Simulation summary

| compound | space group | theory | compression modulus [GPa] |
|---|---|---|---|
| tetragonal SnAlZn4La6 | I4/mmm | SevenNet-l3i5 (machine-learned potential) | 46 |
| tetragonal Al2ZrSi | I4/mmm | SevenNet-l3i5 (machine-learned potential) | 106 |